Simulation summary

When the reaction Hf-O + NH3 → Hf-NH2 + H-O of one molecule with one Hf-O bond in amorphous HfO2 (at one 2.04 Å bond picked as typical, with the attacked Hf bonded to 6 O, and the leaving O to 3 Hf at angles of 103° and 140° to the bond, at the transition state) is calculated with r2SCAN+rVV10 (remark: a learned potential made the glass; other bonds change too; the attacked bond doesn't fully break), the Bader charge of the attacked Hf is 2.58 e, the Bader charge of the leaving O is -1.33 e, the Bader charge of the molecule's N is -1.55 e and the Bader charge of the transferred H is 0.52 e.
We ran r2SCAN+rVV10 on the reaction Hf-O + HF → Hf-F + H-O of one molecule with one Hf-O bond in Hf2Si2O5N2 in non-crystalline form (at one 2.23 Å bond picked as typical, with the attacked Hf bonded to 3 O and 2 N, and the leaving O to 1 Si and 2 Hf at angles of 117° and 129° to the bond, in the product) (remark: a learned potential made the glass; other bonds change too; the molecule falls apart with no barrier) and found that its Bader charge of the attacked Hf is 2.43 e, its Bader charge of the leaving O is -1.48 e, its Bader charge of the molecule's F is -0.79 e and its Bader charge of the transferred H is 0.65 e.